Computed values

ωB97M-V/SMD//B3LYP-D4 run on first transition state in the aqueous oxidation of the Si-Ge bond of Si(GeH3)2(OH)-GeH3 (a cluster model of SiGe) by H2O2 with HCl, 3 further explicit waters, etchant at 1 mol/L, its parts already together, multistep oxidation; at this point: Si-O forms and H transfer finished: Si-Ge Wiberg bond order (bond to the leaving group) = 0.96, q_IAO(central Si) = 0.54 e, charge of the departing Ge atom in the intrinsic atomic orbital basis = 0.24 e, Wiberg index for the partially formed Si-O bond = 0.42
ωB97M-V/SMD//B3LYP-D4 run on Si(GeH3)2(OH)-GeH3 + OH⁻ + N(CH3)4⁺ in water, first intermediate of Si-Ge bond cleavage (cluster model of SiGe), 3 further explicit waters, etchant at 1 mol/L, its parts already together, associative path; at this point: adduct finished: Si-Ge Wiberg bond order (bond to the leaving group) = 0.89, q_IAO(central Si) = 0.91 e, charge of the departing Ge atom in the intrinsic atomic orbital basis = 0.12 e
ωB97M-V/SMD//B3LYP-D4 run on second activated complex formed as F⁻ breaks the Si–Ge bond of Si(GeH3)(OH)2-GeH3 (a cluster mimicking SiGe) in aqueous solution, 1 further explicit water, etchant at 1 mol/L, associative path; at this point: Si-Ge breaks finished: Si-Ge Wiberg bond order (bond to the leaving group) = 0.32, q_IAO(central Si) = 1.51 e, charge of the departing Ge atom in the intrinsic atomic orbital basis = -0.30 e